Q: What does r2SCAN give for V_Si near the SiO2/4H-SiC(11-20) interface (5.3 Å into the 4H-SiC from interface 1, at a site bonded to 4 C) (remark: one site in one model; the defect moves or rebonds away from this site; the same calculation in HSE06 missed its lab check)?
A: The U_eff (q = +1) is 0.73 eV, the U_eff (q = 0) is -0.50 eV and the U_eff (q = -1) is 0.88 eV.